First-principles data

Formula  Symmetry  System  Functional  Remark  Result
gaseous SiH2(SH)  -  name: dihydrido(sulfanyl)silicon  binary-encounter-Bethe (BEB) theory on G0W0 levels//ωB97X-D3(BJ)  not checked against measurements  electron-impact TICS at 10 eV 0.244 Å²; electron-impact TICS at 12 eV 0.757 Å²; electron-impact TICS at 15 eV 2.11 Å²; electron-impact TICS at 20 eV 4.38 Å²; electron-impact TICS at 30 eV 7.16 Å²; electron-impact TICS at 50 eV 8.77 Å²
a-Si:H with 10 at.% H (H12Si108 model)  -  reaction Si-Si + CH3OH → Si-OCH3 + H-Si of one molecule with one Si-Si bond, at one 2.36 Å bond picked as typical, with the attacked Si bonded to 4 Si, and the leaving Si to 4 Si at angles of 88°, 102° and 111° to the bond, in the product  r2SCAN+rVV10  a learned potential made the glass  separation between the attacked Si and the departing Si 3.60 angstrom; r(Si_attacked–O_molecule) 1.71 angstrom; separation between the incoming molecule's O and the transferred H 4.12 angstrom; distance of the transferred hydrogen atom from the leaving silicon atom 1.50 angstrom
Pca2₁ HfO2 with 12.5% Ce on the cation sites  -  clamped to the polar phase's (111) plane at +2% biaxial strain, in its own lowest orientation, one quasi-random Hf28Ce4O64 cell  LDA  not checked against measurements  calculated E_gap (counting any defect levels) 1.99 eV
amorphous indium gallium zinc oxide with an atomic ratio of In:Ga:Zn = 3:1:2  -  O atom (bonded to 1 In, 1 Ga and 2 Zn; to 1 In, 1 Ga and 1 Zn without the defect; 3.52 Å from the defect) at an O vacancy (charge 0; the missing O was bonded to 4 In; nearest metals In at 2.0 Å, In at 2.1 Å, In at 2.2 Å, In at 2.6 Å and Ga at 3.5 Å)  HSE06 on r2SCAN geometries  such values missed their lab check; a learned potential made the glass; includes a lasting rearrangement of the glass  NQCC C_Q for ¹⁷O 2.69 MHz
Pca2_1 Hf0.5Zr0.5O2(111) ferroelectric capacitor with Ir(111) electrodes under short-circuit boundary conditions  -  6 cation planes thick, ordered alloy, fcc Ir strained to fit the film, abrupt single-domain model, polarization counted from cubic fluorite, with 1 O added for each outermost cation at its top interface, polarized toward the top interface  r2SCAN+rVV10  not checked against measurements  out-of-plane polarization Pz of the film's central structure, evaluated at zero field with cubic fluorite as the reference 42.9 μC/cm2; mid-film electric displacement 46.0 μC/cm2; εzz at the film center (relative to bulk at the same in-plane lattice) -0.2 %; mean out-of-plane polar cation–anion displacement δz in the bulk crystal 0.17 angstrom
V_Si defect in the near-interface region of SiO2-on-Si0.75Ge0.25(001) with Si0.75Ge0.25 pseudomorphically strained to Si  -  2.2 Å into the Si0.75Ge0.25 from interface 1, at a site bonded to 1 Ge + 3 Si, Fermi level at the VBM of Si0.75Ge0.25, against Si  HISS  one site in one model; not checked against measurements  formation energy of the -2 charge state 4.58 eV
HCO* → CH* + O* on Al/Cu-terminated θ-CuAl2(101)  -  -  harmonic transition-state theory on optB88-vdW//rev-vdW-DF2  the same calculation in rev-vdW-DF2 missed its lab check on barriers  log10 kb (s⁻¹ per site, unit coverages) at 300 °C -2.0
wurtzite BeO  -  lithium-vacancy pair (Li_{Be}–V_{O}), charge -1  r2SCAN  leaves out electrons in basins with no nucleus  Be Bader charge averaged over 3 atoms located 2.0 Å from the center of the defect 1.39 e; Bader charge of one O atom 2.2 Å from the defect center -1.70 e; O Bader charge averaged over 2 atoms located 2.3 Å from the center of the defect -1.69 e; Bader charge of one O atom 2.5 Å from the defect center -1.74 e; Bader charge of one Be atom 2.6 Å from the defect center 1.72 e; O Bader charge averaged over 4 atoms located 2.8 Å from the center of the defect -1.74 e
hexagonal Co  P63/mmc  cleavage along a (0001) plane decorated with F interstitials, 4.78 F per nm² or 1 per 4 primitive cells of the plane, neutral cell, cut between atomic planes 1.98 Å apart  PBEsol  not checked against measurements  change in the work of rigid separation from the pure host value, per fluorine atom -4.24 eV; theoretical cohesive strength for rigid-block separation 13.3 GPa; peak traction change Δσ_max/σ_max,0 relative to the pure crystal -63.3 %
am-In2O3  -  O atom (bonded to 4 In; 2.26 Å from the defect) at interstitial H (charge -1; as a hydroxyl; nearest metals In at 2.6 Å, In at 2.7 Å, In at 2.7 Å, In at 2.9 Å and In at 2.9 Å)  LAK on r2SCAN geometries  such values missed their lab check; a learned potential made the glass; metals trap two of the electrons, and in HSE06 such forms are almost never as stable as charge +1; includes a lasting rearrangement of the glass; the sign means little, as η is near 1  NQCC C_Q for ¹⁷O -1.67 MHz
oxidative addition reaction [Ir(acac)] + CH4 → [IrH(acac)(CH3)] in the gas phase  -  acac: acetylacetonate  transition-state theory with Eckart tunneling on PBE0-D3(BJ)//ωB97X-D3(BJ)  the same calculation in ωB97M-V missed its lab check on rates; in ωB97M-V at 300 °C it's limited by collisions, so only an upper bound; overstated, as the saddle lies below the reactants; may be far slower at low pressure  log₁₀[k∞(100 °C)/(cm³ molec⁻¹ s⁻¹)] -9.2; log₁₀[k∞(200 °C)/(cm³ molec⁻¹ s⁻¹)] -9.2; log₁₀[k∞(300 °C)/(cm³ molec⁻¹ s⁻¹)] -9.2; log₁₀[k∞(400 °C)/(cm³ molec⁻¹ s⁻¹)] -9.1
the gas-phase addition WOCl4 + H2S → W(OH)(SH)Cl4  -  -  transition-state theory with Eckart tunneling on CCSD(T)//ωB97X-D3(BJ)  not checked against measurements; may be far slower at low pressure; its basis overbinds saddles with such heavy atoms, so the barrier is probably too low  log₁₀[k∞(100 °C)/(cm³ molec⁻¹ s⁻¹)] -29.5; log₁₀[k∞(200 °C)/(cm³ molec⁻¹ s⁻¹)] -26.2; log₁₀[k∞(300 °C)/(cm³ molec⁻¹ s⁻¹)] -23.9; log₁₀[k∞(400 °C)/(cm³ molec⁻¹ s⁻¹)] -22.3